Computed values

With MACE-MPA-0+D3(BJ) (machine-learned potential), we obtain for Ti₂N₂ClBr in Pmm2, #25 a lowest optical phonon frequency at Γ (imaginary shown as negative) of 81.65 cm⁻¹. In the lab, S (amorphous) shows a refractive index of 1.998 (at 589 nm, 298 K). In the lab, S (α, orthorhombic, Fddd) shows a size of the birefringence of 0.288 (at 589 nm). With PBE+D3(BJ), we obtain for elemental sulfur in P3₂21, #154 a lowest optical phonon frequency at Γ (imaginary shown as negative) of 126.6 cm⁻¹, an average electronic part of the relative permittivity of 5.973, a directionally averaged long-wavelength refractive index of 2.444 and a birefringence (ne − no) of 0.840.